Computed values

Ga3AsTe2Se [Cm] by an optimally tuned hybrid with spin-orbit coupling => calculated band gap Eg 1.54 eV